formula & symmetry & case & functional & ionization potential [eV] \\
\hline
Co4SnS8 (cobalt tin sulfide) & F-43m & (100) surface plane, no spin & DFT-r2SCAN & 5.7 \\
P4Se5 (100) surface & Pna21 & - & r2SCAN+D4 & 5.9 \\
RbNaS (rubidium sodium sulfide) & P4/nmm & (001) surface plane & DFT-r2SCAN & 2.9 \\
MgAl2Te4 (magnesium aluminum telluride) & I-4 & (100) surface plane & DFT-r2SCAN & 5.6 \\